DFT results

Q: What does r2SCAN+rVV10 give for tetragonal Sr5Ge2Bi (I4/mcm, #140)?
A: The elongation of the Wulff shape is 1, the flatness of the Wulff polyhedron is 1.105, the surface energy weighted by Wulff facet area fractions is 0.73 J/m², the formation energy at a particle size of 5 nm is -0.655 eV per atom and the sphericity of the equilibrium crystal shape is 0.96.

Task: estimate the r2SCAN result for a neutral N vacancy (VN) in orthorhombic TbFe2GeN (Cmcm, #63) (under nitrogen-rich conditions).
Answer: formation enthalpy 3.16 eV

Q: What does optB86b-vdW give for Cu6ZnGe (P-6m2)?
A: The net spin moment is 0.00 Bohr magnetons per atom.

Q: What does HSE06 give for monoclinic Zn2Sn2AsP3 (C2, #5)?
A: The calculated min. direct gap is 1.40 eV, the calculated band-gap energy (incl. SOC) is 1.36 eV, the mass per unit volume is 4.75 g cm⁻³ and the E_hull (compound itself excluded from the hull) is 3 meV atom⁻¹.